Compound & Symmetry & Case & Method & Surface energy [J/m2] \\
\hline
ZnLi$_{2}$SiTe$_{4}$ & I$\bar{4}$2m, No. 121 & (101) surface plane & DFT-r2SCAN & 0.30 \\
Co$_{5}$MoTi$_{6}$ & Immm, No. 71 & (011) surface plane & DFT-r2SCAN & 2.66 \\
AlYGeO$_{5}$ & Pbam, No. 55 & (201) surface plane & DFT-r2SCAN & 1.45 \\
GaBe$_{2}$CuTe$_{4}$ & I$\bar{4}$2m, No. 121 & (101) surface plane & r²SCAN+rVV10 & 0.66 \\
Co5B2P & I4/mcm & (213) surface & DFT-r2SCAN & 2.05 \\
Ta$_{4}$Ca$_{5}$O$_{15}$ & P$\bar{3}$c1, No. 165 & (0001) surface plane & DFT-r2SCAN & 0.84 \\
SnPdS & P2$_{1}$3, No. 198 & (100) surface plane & DFT-r2SCAN & 0.71 \\
olivine-type TmNaGeO$_{4}$ & - & (101) surface plane & DFT-r2SCAN & 1.10 \\
NaKSO$_{4}$ & P3m1, No. 156 & (11$\bar{2}$0) surface plane & r²SCAN+rVV10 & 0.50 \\
Nb$_{3}$B$_{2}$ & P4/mbm, No. 127 & (221) surface plane & DFT-r2SCAN & 3.23 \\
InPdSm & P$\bar{6}$2m, No. 189 & (10$\bar{1}$0) surface plane & DFT-r2SCAN & 1.27 \\
ordered Mg$_{0.5}$Cd$_{0.25}$Zn$_{0.25}$O & I$\bar{4}$2m, No. 121 & (103) surface plane & DFT-r2SCAN & 1.51 \\
TmMn6Al6 & Imm2 & (001) surface & DFT-r2SCAN & 1.64 \\
Sn$_{4}$TiO$_{10}$ & P$\bar{1}$, No. 2 & ($\bar{1}$12) surface plane & r²SCAN+rVV10 & 1.45 \\
InSbF$_{6}$ & R$\bar{3}$, No. 148 & (10$\bar{1}$1) surface plane & r²SCAN+rVV10 & 0.08 \\
SnHgAg$_{2}$Te$_{4}$ & I$\bar{4}$, No. 82 & (001) surface plane & r²SCAN+rVV10 & 0.35 \\
BeZn$_{3}$Se$_{4}$ & R3m, No. 160 & (11$\bar{2}$0) surface plane & DFT-r2SCAN & 0.38 \\
BiHgNa$_{3}$ & R3m, No. 160 & (01$\bar{1}$2) surface plane & r²SCAN+rVV10 & 0.35 \\
Sn$_{2}$CuSb$_{3}$ & R3m, No. 160 & (0001) surface plane & r²SCAN+rVV10 & 0.42 \\
terbium & P6$_{3}$/mmc, No. 194 & (10$\bar{1}$0) surface plane & r²SCAN+rVV10 & 1.23 \\
ordered Mg$_{0.5}$Hg$_{0.5}$GeP$_{2}$ & I$\bar{4}$, No. 82 & (121) surface plane & r²SCAN+rVV10 & 0.91 \\
ZnCd$_{2}$Se$_{3}$ & Imm2, No. 44 & (130) surface plane & r²SCAN+rVV10 & 0.60 \\
Ru$_{4}$TaSc$_{3}$ & I4/mmm, No. 139 & (114) surface plane & DFT-r2SCAN & 2.36 \\
uranium trisilicide & Pm$\bar{3}$m, No. 221 & (110) surface plane & DFT-r2SCAN & 1.50 \\
Co$_{2}$ThGe$_{2}$ & I4/mmm, No. 139 & (001) surface plane & DFT-r2SCAN & 1.49 \\
Hf$_{4}$Se & I$\bar{4}$2d, No. 122 & (001) surface plane & DFT-r2SCAN & 1.57 \\
LiGe2N3 & Cmc21 & (110) surface & DFT-r2SCAN & 1.52 \\
TlPbCuAs2S5 & P-1 & (010)-oriented surface & r²SCAN+rVV10 & 0.32 \\
SnIn$_{4}$S$_{4}$ & Pa$\bar{3}$, No. 205 & (111) surface plane & DFT-r2SCAN & 0.51 \\
HgAg$_{2}$GeSeS$_{3}$ & Pmn2$_{1}$, No. 31 & (010) surface plane & DFT-r2SCAN & 0.21 \\
Zn$_{10}$LaCa & P6/mmm, No. 191 & (21$\bar{3}$0) surface plane & DFT-r2SCAN & 1.17 \\
ZnBa & Pm$\bar{3}$m, No. 221 & (321) surface plane & DFT-r2SCAN & 0.44 \\